Calculated properties

Q: What does r2SCAN give for Ni2Pt8Cu in C2/m?
A: The Cu quadrupolar coupling magnitude is 1.67 MHz and the highest-frequency Cu NQR line is 0.889 MHz.

Task: estimate the r2SCAN result for ZnZr$_3$N in #63.
Answer: N quadrupolar coupling magnitude 0.127 MHz and highest-frequency N NQR line 0.097 MHz

Task: estimate the r2SCAN result for AgMg$_2$Ba$_2$ in #15.
Answer: Mg quadrupolar coupling magnitude 2.75 MHz, highest-frequency Mg NQR line 0.782 MHz, EFG V$_{zz}$ (Ag) -3.20 ×10²¹ V/m² and EFG asymmetry (Ag) 0.10

Q: What does r2SCAN+rVV10 give for BiY$_3$As in #62?
A: The As quadrupolar coupling magnitude is 51.7 MHz and the highest-frequency As NQR line is 26.0 MHz.

Q: What does r2SCAN+rVV10 give for InCa$_2$SbP in #11?
A: The Sb quadrupolar coupling magnitude is 392 MHz, the highest-frequency Sb NQR line is 112 MHz, the EFG V$_{zz}$ (P) is 5.10 ×10²¹ V/m² and the EFG asymmetry (P) is 0.43.

Task: estimate the r2SCAN result for Mg2VPd8 in C2/m.
Answer: V quadrupolar coupling magnitude 1.96 MHz and highest-frequency V NQR line 0.401 MHz

Task: estimate the r2SCAN+U result for NiCoCrO4 in P4122.
Answer: Co quadrupolar coupling magnitude 153 MHz, highest-frequency Co NQR line 32.4 MHz, EFG V$_{zz}$ (Cr) -0.77 ×10²¹ V/m², EFG asymmetry (Cr) 0.82, Cr quadrupolar coupling magnitude 2.79 MHz and highest-frequency Cr NQR line 1.54 MHz

Q: What does r2SCAN+rVV10 give for ZnSb in #2?
A: The Sb quadrupolar coupling magnitude is 394 MHz and the highest-frequency Sb NQR line is 116 MHz.